At the DFT-PBE level, Ag2PbO2 (space group C2/c) (+3% biaxial strain in the (001) plane, other dimensions held) (remark: doubtful) shows a hole mass (harmonic mean over directions) of 1.105 m_e.